DFT results

* TaCa4O4 in P4/nmm, #129: r2SCAN meta-GGA crystallographic density Dx 5.16 g/cm^3, cohesive energy 5.83 eV atom⁻¹, Fermi-level density of states 0.247 per eV per atom
* In2IBr in Amm2, #38: r²SCAN+rVV10 crystallographic density Dx 5.35 g/cm^3, formation energy with respect to competing phases 13 meV per atom, cohesive energy 2.66 eV atom⁻¹
* RaFrSiPN4 in Cmc21, #36: r²SCAN+D4 crystallographic density Dx 6.83 g/cm^3, formation energy with respect to competing phases 23 meV per atom
* Ca2PbF6 in P-3m1: r²SCAN+rVV10 crystallographic density Dx 5.10 g/cm^3, formation energy with respect to competing phases 25 meV per atom, cohesive energy 5.13 eV atom⁻¹